First-principles data

DFT-r2SCAN predicts that Ba₄CO₁₃Ti₆ (No. 139) has a cell volume per atom of 12.8 Å³/atom.
DFT-r2SCAN gives BiInLa₂O₇ (No. 91) a cell volume per atom of 14.8 Å³/atom.
DFT-r2SCAN predicts that Ti3Co4Be7Si (R-3m) has a cell volume per atom of 10.5 Å³/atom.
r2SCAN+rVV10 gives MgPb₃S₄ (No. 166) a cell volume per atom of 24.0 Å³/atom.
r2SCAN+rVV10 gives MoNb₄Te₄ (No. 87) a cell volume per atom of 23.4 Å³/atom.
DFT-r2SCAN predicts that L12 AlPt₃ has a cell volume per atom of 14.7 Å³/atom.
r2SCAN+rVV10 predicts that CaSnTeO6 (P-31c) has a cell volume per atom of 13.2 Å³/atom.
r2SCAN+rVV10 predicts that As₂O₆SnTl₂ (No. 164) has a cell volume per atom of 16.6 Å³/atom.
DFT-r2SCAN gives Pt₂SnTl₃ (No. 224) a cell volume per atom of 23.9 Å³/atom.
r2SCANh gives GeO₁₆Sn₃W₄ (No. 146) a cell volume per atom of 16.6 Å³/atom.
DFT-HSE06 predicts that C₃In₂O₉ (No. 167) has a cell volume per atom of 13.3 Å³/atom.
DFT-r2SCAN gives B7AsP6 (R3m) a cell volume per atom of 11.9 Å³/atom.